Simulation summary

r2SCAN+rVV10 predicts that a gain peak (mostly the symmetric C-H stretch of CH3 bonded to C) in the infrared difference spectrum (after less before, reacting groups only, field normal to the surface, 20 cm-1 line width) of the step Si-H* + Hf(NEtMe)4 → Si-Hf(NEtMe)3* + HNEtMe on H-terminated Si0.5Ge0.5(100)-(2×1) (one H per dimer atom) (1.2 nm² cell) (remark: one random arrangement of the alloy; the product may have lower forms) has a harmonic frequency of 3008 1/cm. r2SCAN+rVV10 gives a gain peak (mostly the C-H stretch of CH bonded to two C and Ru) in the infrared difference spectrum (after less before, reacting groups only, field normal to the surface, 20 cm-1 line width) of the step RuCp2 → Ru(C5H5)* + C5H5* on bare Cu(111) (0.9 nm² cell) (remark: such values missed their lab check in r2SCAN+rVV10; the product may have lower forms) a harmonic frequency of 3232 1/cm. rev-vdW-DF2 predicts that the band of the umbrella of CH3 bonded to Si (2 modes per cell) at the reacting site before the step O-H* + O-SiMe2(NMe2)* → (O)2SiMe2* + HNMe2 (earlier: SiMe2(NMe2)2 binds at O-H and loses NMe2 as HNMe2) on OH-terminated α-Al2O3(0001) with 15.3 bridging OH nm⁻² (1.4 nm² cell) (remark: such values missed their lab check in r2SCAN+rVV10) has an intensity-weighted ⟨ν̃_harm⟩ of 1218 1/cm. PBEsol gives the band of the antisymmetric C-H stretch of CH2 bonded to C and Ir (one mode per cell) at the reacting site after the step Ru(EtCp)2 → C14H17Ru* + H* (Ru(EtCp)2 dissociates at a C-H bond of an ethyl's CH3) on bare Ir(111) (1.0 nm² cell) (remark: such values missed their lab check in r2SCAN+rVV10; the product may have lower forms) a harmonic frequency of 2964 1/cm. r2SCAN+rVV10 gives the band of the C-C stretch of CH3 bonded to C (the 3rd highest in wavenumber of 4 such; one mode per cell) at the reacting site after the step SiH3(NiPr2) → SiH3* + NiPr2* on bare Ru(0001) (1.0 nm² cell) (remark: such values missed their lab check in r2SCAN+rVV10; the product may have lower forms) a harmonic frequency of 843 1/cm and a harmonic wavenumber after deuteration (H → D) of 719 1/cm. r2SCAN+rVV10 predicts that the band of the O-H stretch of hydrogen-bonded OH bonded to Si (the lower in wavenumber of 2 such; one mode per cell) at the reacting site before the step Sn-O-H* + HfCl4 → Sn-O-HfCl3* + HCl (earlier: SnCl4 binds at O-H and loses Cl as HCl, then H2O replaces the grafted group's Cl with OH, releasing HCl (three times)) on α-cristobalite SiO2(101) with 4.9 single silanols per nm² (1.6 nm² cell) (remark: such values missed their lab check in r2SCAN+rVV10) has a harmonic frequency of 3368 1/cm and a harmonic wavenumber after deuteration (H → D) of 2458 1/cm. r²SCAN gives the (S_Ge + S_Ge) complex in alpha-germanium (at the measured lattice, charge +2, D3d symmetry, local vibrational mode: the 2nd highest of 2, 2-fold degenerate) a harmonic vibrational frequency of 303 1/cm and a harmonic vibrational frequency (64-site supercell, single k-point) of 303 1/cm. rev-vdW-DF2 predicts that the band of the antisymmetric deformation of CH3 bonded to N (the lower in wavenumber of 2 such; 2 modes per cell) at the reacting site before the step NMe2* → MeN=CH2* + H* (earlier: NMe2 is adsorbed alone) on uncovered (110) face of molybdenum (1.1 nm² cell) (remark: such values missed their lab check in r2SCAN+rVV10) has an intensity-weighted ⟨ν̃_harm⟩ of 1337 1/cm. r2SCAN+rVV10 predicts that the band of the antisymmetric Hf-O stretch of O bonded to three Hf (mixed with the bend of OH bonded to two Hf; the highest in wavenumber of 3 such; one mode per cell) at the reacting site after the step O-H* + O-HfCl3* → (O)2HfCl2* + HCl (earlier: HfCl4 binds at O-H and loses Cl as HCl; one surface proton had also moved) on HfO2(001) (monoclinic, hydroxylated, 7.6 bridging OH/nm²) (1.1 nm² cell) (remark: such values missed their lab check in r2SCAN+rVV10; the product may have lower forms) has a harmonic frequency of 756 1/cm and a harmonic wavenumber after deuteration (H → D) of 749 1/cm. PBEsol predicts that the band of the Si-N stretch of NH2 bonded to Hf and Si (the lower in wavenumber of 2 such; one mode per cell) at the reacting site after the step N-H* + HfBr4 → N-HfBr3* + HBr on β-phase Si3N4 (0001) surface with areal densities of 6.0 NH2/nm² and 6.0 NH/nm² (1.5 nm² cell) (remark: such values missed their lab check in r2SCAN+rVV10; the product may have lower forms; less sure, as it couples to atoms that were held) has a harmonic frequency of 739 1/cm. r2SCAN+rVV10 gives the band of the Si-H stretch of SiH bonded to three Si (one mode per cell) at the reacting site before the step Si-H* + SiPh(OMe)3 → Si-SiPh(OMe)2* + MeOH on hydrogen-terminated silicon (100)-(2×1) with one hydrogen atom at each end of every dimer (1.2 nm² cell) a harmonic frequency of 2156 1/cm, a fundamental frequency in the Morse oscillator model of 2075 1/cm and a harmonic wavenumber after deuteration (H → D) of 1551 1/cm. rev-vdW-DF2 gives the band of the symmetric C-H stretch of CH3 bonded to Si (3 modes per cell) at the reacting site after the step SiMe3(NMe2) → SiMe3* + NMe2* on bare monoclinic ZrO2(-111) (1.3 nm² cell) (remark: such values missed their lab check in r2SCAN+rVV10; the product may have lower forms) an intensity-weighted ⟨ν̃_harm⟩ of 2926 1/cm. r²SCAN predicts that N on S's site next to Nb on W's site in 2H-WS2 (P63/mmc) (2H polytype, at the measured lattice, charge 0, Cs symmetry, local vibrational mode: the 4th highest of 5, mostly of atoms other than the defect's N, in a phonon gap) (remark: its lab check passed, but had no case like this) has a harmonic vibrational frequency of 229 1/cm and a harmonic LVM frequency (defect nitrogen as ¹⁵N instead of ¹⁴N) of 229 1/cm. r²SCAN gives Mg on Si's site next to vanadium (V, which isn't a vacancy) on Si's site in 4H-SiC (P63mc) (4H polytype, charge -2, C1 symmetry, local vibrational mode: the 3rd highest of 4, mostly of atoms other than the defect's Mg, in a phonon gap) (remark: its lab check passed, but had no case like this) a harmonic vibrational frequency of 700 1/cm and a harmonic vibrational wavenumber after ²⁴Mg → ²⁶Mg substitution of the defect Mg atom of 698 1/cm. rev-vdW-DF2 predicts that the band of the antisymmetric Sn-O stretch of O bonded to Mo and three Sn (mixed with the Sn-O stretch of O bonded to Mo and Sn; the lower in wavenumber of 2 such; one mode per cell) at the reacting site after the step MoO2Cl2 → MoO2Cl* + Cl* on bare rutile SnO2(110) (1.3 nm² cell) (remark: such values missed their lab check in r2SCAN+rVV10; the product may have lower forms) has a harmonic frequency of 515 1/cm. RPBE at r2SCAN's lattice gives C on N's site next to C on N's site in wurtzite AlN (P63mc) (charge +3, Cs symmetry, local vibrational mode: the only one, mainly a stretch of C-C) a harmonic vibrational frequency of 1388 1/cm. r²SCAN predicts that the (H_i + H_i) complex in cubic boron nitride (charge 0, C3v symmetry, local vibrational mode: the 3rd highest of 3, a bend or wag of H across its bond to B, 2-fold degenerate) has a harmonic vibrational frequency of 1866 1/cm, a wavenumber ν̃ in the harmonic approximation from the smaller displacement set of the XC functional comparison of 1872 1/cm and a harmonic wavenumber with deuterium substituted for both of the defect's hydrogen atoms of 1372 1/cm. rev-vdW-DF2 predicts that the band of the C-C stretch of CH bonded to two C and Rh (mixed with the bend of CH bonded to two C and Rh; skeletal bend at CH bonded to two C and Rh; the 3rd highest in wavenumber of 3 such; one mode per cell) at the reacting site after the step RuCp2 → Ru(C5H5)* + C5H5* on uncovered (111) face of rhodium (1.0 nm² cell) (remark: such values missed their lab check in r2SCAN+rVV10; the product may have lower forms) has a harmonic frequency of 911 1/cm. PBEsol gives the band of the antisymmetric Mo-F stretch of F bonded to Mo and W (mixed with the W-F stretch of F bonded to Mo and W; 2 modes per cell) at the reacting site after the step MoF6 → MoF5* + F* on bare W(110) (1.1 nm² cell) (remark: such values missed their lab check in r2SCAN+rVV10; the product may have lower forms) an intensity-weighted ⟨ν̃_harm⟩ of 490 1/cm. PBEsol gives the band of the rock of CH3 bonded to Ga (the higher in wavenumber of 2 such; 2 modes per cell) at the reacting site before the step O-GaMe2* + H2O → O-GaMe(OH)* + CH4 (earlier: GaMe3 binds at O-H and loses Me as CH4) on amorphous InGaZnO4 with 6.9 OH per nm² (1.2 nm² cell) (remark: such values missed their lab check in r2SCAN+rVV10; one small patch, and a learned potential made the glass; noisy force constants) an intensity-weighted ⟨ν̃_harm⟩ of 732 1/cm. PBEsol gives the band of the O-H stretch of OH bonded to three Y (one mode per cell) at the reacting site after the step O-H* + MoO2Cl2 → O-MoO2Cl* + HCl on hydroxyl-bearing (111) face of Y2O3 (bixbyite structure) with 3.1 OH per nm² in bridging sites (1.9 nm² cell) (remark: such values missed their lab check in r2SCAN+rVV10; the product may have lower forms) a harmonic frequency of 3712 1/cm. r²SCAN predicts that the (Cd_In + P_In) complex in zinc-blende indium phosphide (F-43m) (charge -1, C1 symmetry, local vibrational mode: the highest of 10) has a harmonic vibrational frequency of 412 1/cm and a harmonic vibrational frequency (64-site supercell, single k-point) of 413 1/cm. r²SCAN gives the (Si_As + H_i) complex in cubic boron arsenide (F-43m) (charge 0, Cs symmetry, local vibrational mode: the 5th highest of 9, mostly of atoms other than the defect's H and Si) (remark: may lie within the host's longitudinal optical band) a harmonic vibrational frequency of 750 1/cm and a harmonic frequency with ¹⁰B replacing one ¹¹B atom 2.00 Å from the defect's Si of 759 1/cm. r²SCAN predicts that the (Si_Ga + Va_Ga) complex in wurtzite gallium nitride (P63mc) (charge 0, C1 symmetry, local vibrational mode: the highest of 7, mainly a stretch of N-Si) (remark: the ground state's spin is unsure) has a harmonic vibrational frequency of 926 1/cm, a harmonic vibrational frequency with silicon-30 substituted for the defect's silicon-28 atom of 919 1/cm and a harmonic LVM frequency for ¹⁵N instead of ¹⁴N at one nitrogen located 1.70 Å from the defect silicon of 904 1/cm. PBEsol at r2SCAN's lattice gives the (Ag_Zn + Li_i) complex in wurtzite zinc oxide (charge 0, Cs symmetry, local vibrational mode: the 3rd highest of 6, in a phonon gap) (remark: its lab check passed, but had no case like this) a harmonic vibrational frequency of 355 1/cm. r²SCAN gives the (Mg_Al + N_O) complex in rhombohedral lanthanum aluminate (charge +2, C1 symmetry, local vibrational mode: the 2nd highest of 2 found about its light atoms) (remark: its lab check passed, but had no case like this) a harmonic vibrational frequency of 891 1/cm, a harmonic LVM frequency (defect nitrogen as ¹⁵N instead of ¹⁴N) of 885 1/cm and a harmonic LVM frequency (one oxygen close to the defect as ¹⁸O instead of ¹⁶O) of 864 1/cm. r2SCAN+rVV10 predicts that the band of the O-H stretch of weakly hydrogen-bonded OH bonded to three La (the higher in wavenumber of 2 such; one mode per cell) at the reacting site before the step O-H* + O-HfCl3* → (O)2HfCl2* + HCl (earlier: HfCl4 binds at O-H and loses Cl as HCl) on hydroxyl-covered (0001) facet of hexagonal-phase La2O3 (10.0 OH/nm²) (1.2 nm² cell) (remark: such values missed their lab check in r2SCAN+rVV10; one of several forms of this termination) has a harmonic frequency of 3757 1/cm and a harmonic wavenumber after deuteration (H → D) of 2734 1/cm. RPBE at r2SCAN's lattice gives F on O's site next to interstitial H in alpha-SnO (P4/nmm) (charge 0, C2 but nearly C2v symmetry, local vibrational mode: the 3rd highest of 3) a harmonic vibrational frequency of 611 1/cm. r²SCAN gives the (P_Te + Va_Te) complex in cubic zinc telluride (F-43m) (charge +1, Cs symmetry, local vibrational mode: the 2nd highest of 4) a harmonic vibrational frequency of 351 1/cm and a harmonic vibrational frequency (64-site supercell, single k-point) of 353 1/cm.